Simulation summary

r2SCAN+rVV10 run on Si(100)-(2×1) with coadsorbed NH2 and H (one pair per dimer, all NH2 along one edge of the dimer row), band of the Mo-N stretch of NH bonded to Mo and Si (mixed with the Si-N stretch of NH bonded to Mo and Si; one mode per cell) at the reacting site after the step N-H* + MoO2Cl2 → N-MoO2Cl* + HCl, in-plane cell area of 1.2 nm² (remark: the product may have lower forms) finished: d_avg of the bonds involved in the stretching mode = 1.908 Å, bond-parallel Cartesian force constant k_∥ between the two bonded atoms = 20.8 eV/Å², proportion of the band due to the named motion = 37 %